Simulation summary

amorphous SiO2 with 4.1 OH per nm², CF3C2H4SH adsorbed, 1.45 nm² cell / rev-vdW-DF2//r²SCAN+rVV10 (remark: not checked against measurements; one patch of a glass that a learned potential made; the slab has a lower form) / molecular adsorption energy (negative if bound): -0.69 eV